Crystal & Symmetry & System & Functional & Result & measured \\
\hline
TiCoSi & Pnma, no. 62 & - & PBEsol & density 5.91 g/cm^3; energy above the lowest-energy combination of other phases -73 meV atom⁻¹; DOS at the Fermi level 0.88 per eV per atom & - \\
NaGa5S8 & Cmc21 & - & r²SCAN+rVV10 & density 3.38 g/cm^3; energy above the lowest-energy combination of other phases 21 meV atom⁻¹; crystal binding energy relative to isolated atoms 3.82 eV per atom & - \\
Sr$_{3}$LaAsSe$_{3}$ & I-43m, no. 217 & - & r²SCAN+rVV10 & density 4.90 g/cm^3; energy above the lowest-energy combination of other phases 33 meV atom⁻¹; crystal binding energy relative to isolated atoms 4.87 eV per atom & - \\
R-niobium pentoxide & C2/m, no. 12 & - & rev-vdW-DF2 & density 4.47 g/cm^3; energy above the lowest-energy combination of other phases 21 meV atom⁻¹ & Nb2O5 (phase not stated): density 4.6 g/cm³ (given as specific gravity) \\
pyrochlore calcium pyroantimonate & - & - & r²SCAN+U & density 5.23 g/cm^3; energy above the lowest-energy combination of other phases 27 meV atom⁻¹ & - \\
InGa$_{5}$(OH)$_{6}$F$_{12}$ & P-3, no. 147 & - & r²SCAN & density 4.28 g/cm^3; energy above the lowest-energy combination of other phases 34 meV atom⁻¹; crystal binding energy relative to isolated atoms 4.13 eV per atom & - \\
LaInSb & C2/m, no. 12 & non-spin-polarized & r²SCAN+rVV10 & density 6.51 g/cm^3; crystal binding energy relative to isolated atoms 4.18 eV per atom; DOS at the Fermi level 0.256 per eV per atom & - \\
δ-Pd$_{2}$Al$_{3}$ & P-3m1, no. 164 & - & MS2 & density 6.16 g/cm^3; DOS at the Fermi level 0.23 per eV per atom & density 6.132 g/cm³ (X-ray) \\
RhIrP & Pnma, no. 62 & - & r²SCAN & density 13.30 g/cm^3; energy above the lowest-energy combination of other phases 172 meV atom⁻¹; crystal binding energy relative to isolated atoms 5.81 eV per atom; DOS at the Fermi level 0.71 per eV per atom & - \\
ZnPdF$_{6}$ & R-3, no. 148 & - & r²SCAN+rVV10 & density 5.08 g/cm^3; energy above the lowest-energy combination of other phases -80 meV atom⁻¹; crystal binding energy relative to isolated atoms 3.36 eV per atom & density 4.9 g/cm³ (LiSbF6 type, X-ray) \\
Cs$_{6}$SbTe$_{5}$O$_{11}$F$_{7}$ & P-1, no. 2 & - & r²SCAN+rVV10 & density 4.84 g/cm^3; energy above the lowest-energy combination of other phases 16 meV atom⁻¹ & - \\
CuTi$_{3}$S$_{6}$ & R3m, no. 160 & - & r²SCAN & density 3.56 g/cm^3; energy above the lowest-energy combination of other phases 81 meV atom⁻¹; crystal binding energy relative to isolated atoms 4.89 eV per atom; DOS at the Fermi level 0.31 per eV per atom & - \\
LaPd$_{3}$Ga$_{8}$ & Pm-3m, no. 221 & - & r²SCAN & density 7.49 g/cm^3; energy above the lowest-energy combination of other phases 233 meV atom⁻¹; crystal binding energy relative to isolated atoms 3.61 eV per atom; DOS at the Fermi level 0.35 per eV per atom & - \\
Ta$_{36}$InSi$_{17}$C$_{18}$ & P-6m2, no. 187 & - & r²SCAN & density 12.23 g/cm^3; energy above the lowest-energy combination of other phases 84 meV atom⁻¹; crystal binding energy relative to isolated atoms 7.57 eV per atom; DOS at the Fermi level 0.29 per eV per atom & - \\
KTlBa$_{5}$Nb$_{8}$O$_{26}$ & Cm, no. 8 & - & r²SCAN & density 5.38 g/cm^3; energy above the lowest-energy combination of other phases 46 meV atom⁻¹; crystal binding energy relative to isolated atoms 6.35 eV per atom & - \\
KBa$_{14}$Bi$_{6}$In$_{6}$IO$_{42}$ & R-3, no. 148 & - & r²SCANh & density 7.34 g/cm^3 & - \\
TaIr$_{7}$ & P4/mmm, no. 123 & non-spin-polarized & r²SCAN & density 21.81 g/cm^3; crystal binding energy relative to isolated atoms 7.58 eV per atom; DOS at the Fermi level 0.676 per eV per atom & - \\
Bi$_{12}$RuO$_{20}$ & R3, no. 146 & - & r²SCAN & density 8.99 g/cm^3; energy above the lowest-energy combination of other phases 28 meV atom⁻¹; crystal binding energy relative to isolated atoms 3.99 eV per atom & - \\
tetragonal RbMo26Bi4 & P4/mmm & - & r²SCAN & density 9.74 g/cm^3; energy above the lowest-energy combination of other phases 76 meV atom⁻¹; crystal binding energy relative to isolated atoms 5.00 eV per atom; DOS at the Fermi level 0.56 per eV per atom & - \\
Sr2Zr5N8 & Cm & - & r²SCAN & density 5.62 g/cm^3; crystal binding energy relative to isolated atoms 6.35 eV per atom & - \\
In$_{3}$W$_{2}$O$_{4}$ & P2$_{1}$/m, no. 11 & - & r²SCAN+rVV10 & density 9.28 g/cm^3; energy above the lowest-energy combination of other phases 123 meV atom⁻¹; crystal binding energy relative to isolated atoms 5.32 eV per atom; DOS at the Fermi level 0.20 per eV per atom & - \\
CsY$_{18}$Au$_{38}$ & Fmm2, no. 42 & - & r²SCAN & density 12.15 g/cm^3; energy above the lowest-energy combination of other phases 34 meV atom⁻¹; crystal binding energy relative to isolated atoms 4.45 eV per atom; DOS at the Fermi level 0.36 per eV per atom & - \\
Sc$_{3}$Zr$_{6}$C$_{8}$ & P-31m, no. 162 & - & r²SCAN & density 5.44 g/cm^3; energy above the lowest-energy combination of other phases 61 meV atom⁻¹; crystal binding energy relative to isolated atoms 7.13 eV per atom; DOS at the Fermi level 0.13 per eV per atom & - \\
Zr$_{2}$Ru$_{5}$Ga$_{2}$ & Cmcm, no. 63 & - & r²SCAN & density 10.05 g/cm^3; energy above the lowest-energy combination of other phases 64 meV atom⁻¹; crystal binding energy relative to isolated atoms 5.87 eV per atom; DOS at the Fermi level 0.57 per eV per atom & - \\
K2PbZnO4 & P2/c & - & r²SCAN & density 6.06 g/cm^3; energy above the lowest-energy combination of other phases 41 meV atom⁻¹; crystal binding energy relative to isolated atoms 3.59 eV per atom & - \\
ThAl$_{4}$C$_{4}$ & P4/n, no. 85 & - & r²SCAN & density 5.71 g/cm^3; crystal binding energy relative to isolated atoms 5.98 eV per atom & - \\
Co$_{3}$InSnS$_{2}$ & R-3m, no. 166 & - & r²SCAN & density 7.32 g/cm^3; energy above the lowest-energy combination of other phases 34 meV atom⁻¹; crystal binding energy relative to isolated atoms 4.01 eV per atom & - \\
TcSi$_{22}$O$_{44}$(SO$_{4}$) & C2, no. 5 & - & r²SCAN & density 2.73 g/cm^3; energy above the lowest-energy combination of other phases 89 meV atom⁻¹; crystal binding energy relative to isolated atoms 6.25 eV per atom & - \\
Cu$_{3}$Al$_{2}$Te$_{5}$ & Cmc2$_{1}$, no. 36 & - & r²SCAN & density 5.45 g/cm^3; energy above the lowest-energy combination of other phases 12 meV atom⁻¹; crystal binding energy relative to isolated atoms 3.37 eV per atom; DOS at the Fermi level 0.29 per eV per atom & - \\
RhSnSb & F-43m & - & r²SCAN & density 8.73 g/cm^3; energy above the lowest-energy combination of other phases 108 meV atom⁻¹; crystal binding energy relative to isolated atoms 4.10 eV per atom; DOS at the Fermi level 0.49 per eV per atom & - \\
ordered GeSe$_{0.5}$S$_{1.5}$ & P4$_{2}$/nmc, no. 137 & - & r²SCAN+rVV10 & density 3.72 g/cm^3; energy above the lowest-energy combination of other phases 21 meV atom⁻¹; crystal binding energy relative to isolated atoms 3.70 eV per atom & - \\
Nd$_{3}$Cu$_{3}$Sb$_{4}$ & I-43d, no. 220 & - & r²SCANh & density 7.98 g/cm^3; energy above the lowest-energy combination of other phases -10 meV atom⁻¹ & - \\